Computed values

We ran RPBE on a single Co adatom on Co(0001) with Ti in a quarter of its top layer (remark: the same calculation in r2SCAN+rVV10 missed its lab check on metal adatoms; the added element's arrangement is assumed) and found that its adsorption energy relative to the free atom (negative = bound) is -3.886 eV.
When a Liᵢ center in diamond (carbon) (charge -1, no free-carrier scattering, 1e20 defects/cm³) is calculated with r2SCAN + T-matrix and Boltzmann transport (remark: this method missed its lab check on dopants that give free carriers), the phonon thermal conductivity at 200 K is 1860 W/m-K, the phonon thermal conductivity at 400 K is 611 W/m-K and the phonon thermal conductivity at 600 K is 461 W/m-K.
We ran PBE0-D3(BJ) on the gas-phase reaction CH3CHNH → CH2CHNH + H (remark: not checked against measurements) and found that its ΔH_rxn at 298 K is 367.3 kJ mol⁻¹ and its reaction entropy at 298 K and 1 bar is 112 J/(mol K).
We ran harmonic transition-state theory on r2SCAN+rVV10//rev-vdW-DF2 on the reaction CH2OH* → CHOH* + H* on Si-terminated MnP-type RhSi(011) (axes b < a < c) (remark: the same calculation in rev-vdW-DF2 missed its lab check on barriers) and found that its log10 of the forward rate constant in s⁻¹ at 200 °C is 4.9, its log10 of the forward rate constant in s⁻¹ at 300 °C is 6.3, its log10 of the forward rate constant in s⁻¹ at 400 °C is 7.2 and its log₁₀(k_−1/s⁻¹), reverse step, per site with θ = 1 for each reacting adsorbate, T = 300 °C is 9.4.
When the reaction H2O(g) → OH* + H* (dissociative adsorption) at the two atoms of the upper terrace's last dimer (bare Si and bare Si) on clean Si(001)-2×1 with rebonded SB steps (4.73 nm² cell) is calculated with r2SCAN+rVV10 (remark: not checked against measurements; the steps were kept buckled, though a level form with spins is lower in some methods), the precursor-state adsorption energy before reaction (negative = bound) is -0.95 eV and the E_rxn (product vs. separated reactants) is -2.60 eV.
When diffusion of the Al self-interstitial along the Σ9 (221)[1-10] symmetric tilt grain boundary in CsCl-type RuAl is calculated with PBEsol (remark: not checked against measurements; the defect's lowest form includes an antisite, and might come apart), the E_segr vs the same defect in bulk RuAl (<0 = bound) is -5.26 eV.
We ran RPBE on PBEsol geometries on Ni on Mo's site at the 1/2⟨111⟩ screw dislocation in cubic molybdenum (space group Im3̄m) (Burgers vector 1/2⟨111⟩, line along ⟨111⟩, one defect per 8.1 Å of line) (remark: the same calculation in r2SCAN missed its lab check in other metals) and found that its defect–dislocation binding energy, positive for attraction is 0.85 eV.
When SiH3(NMe2) adsorbed on bare monoclinic HfO2(-111) (coverage 0.76 per nm², intact) is calculated with r2SCAN+rVV10 (remark: not checked against measurements), the Ead (negative values indicate attraction to the surface) is -1.87 eV.
When interstitial Al in Si-rich a-SiN:H (13 at.% H) (charge +1, mean over cells) is calculated with r2SCAN+rVV10 on r2SCAN geometries (remark: not checked against measurements; the glass is a bond-switching model), the overall barrier to travel 10 Å from the most stable position is 3.41 eV.
When a C atom (in C2F3O2; bonded to 3 F and C) of reacted CF3COOH (split into C2F3O2 (on Ir) and H (on O)) on Ir(111), with a quarter layer of O in fcc hollows (2×2) (coverage 0.98 per nm²) is calculated with r2SCAN ΔSCF on r2SCAN+rVV10 geometries (remark: not checked against measurements; other products may be lower), the C 1s CLS (reference: C bonded to 3 F and C in CF₃COOH gas, adsorbate-free surface WF added) is -1.60 eV, the initial-state component of the C 1s binding-energy shift with respect to C bonded to 3 F and another C in the free CF₃COOH molecule (vacuum-referenced by adding the adsorbate-free surface's work function) is 0.41 eV and the final-state relaxation component of the C 1s chemical shift referenced to C bonded to 3 F and C in the free CF₃COOH molecule after adding the work function of the surface without the adsorbate is -2.01 eV.
We ran ωB97M-V//r2SCAN+rVV10 on adsorbed HF on bare amorphous InGaZnO₄ (coverage 0.86 per nm², reacted: split into F (on In and Zn) and H (on O), 1 F-H bond opened) (remark: not checked against measurements; one small patch, and a learned potential made the glass; other products may be lower) and found that its reaction energy for chemisorption from the gas, with reaction at the surface (negative = exothermic) is -1.89 eV.
We ran PBEsol on polar orthorhombic Hf₀.₅Zr₀.₅O₂ (space group 29) with cation-site Sc at 6.25% and compensating O vacancies on 1.56% of the O sublattice (stress-free, one quasi-random Hf15Zr15Sc2O63 cell, uniform polarization reversal with the polar and spacer layers swapping roles) (remark: not checked against measurements; another path to the same state is lower) and found that its polarization reversal barrier is 103.4 meV per formula unit.